chalcopyrite CdSnAs2, In_Cd defect, doped with 25% indium by PBEsol -> lattice parameter along the a axis 6.132 Å, c-axis lattice parameter 12.12 Å, average distance from the dopant site to its 4 nearest neighbors 2.667 Å, change in average atomic volume 1.962 %
tetragonal Rh2WO6 (P42/mnm, tetragonal), substitutional vanadium impurity at the W site, 1 out of 4 by r2SCAN -> lattice parameter along the a axis 4.593 Å, c-axis lattice parameter 9.070 Å, average distance from the dopant site to its 6 nearest neighbors 1.904 Å, change in average atomic volume -1.382 %